Computed values

crystal, space group, case, measured, functional, remark, result
trigonal HfSe2SnTe2, P-3m1, "neutral antisite tin on the hafnium sublattice (SnHf), 24-atom cell", -, r2SCAN+D3(BJ), -, density of states N(E) averaged over approximately E_F ± 0.4 eV 0.190 states/eV per atom
monoclinic Ge2Ni3PdSi2Ti2, C2, -, -, MS-PBEl, doubtful: it includes the strain energy of another functional's geometry, "E_mix (ref. TiNi2SiGe and TiPd2SiGe, both I4mm) 12.10 meV per atom"
LaAlO3, C2/c, -, "LaAlO3 (perovskite, R-3c): formation enthalpy -1801.6 kJ/mol (298 K)", PBEsol, -, formation energy from the elements -3.29 eV per atom
HfN, P63/mmc, "Cl substituting for N, 1 in 16", -, HSE06, -, density of states N(E) averaged over approximately E_F ± 0.4 eV 0.170 states/eV per atom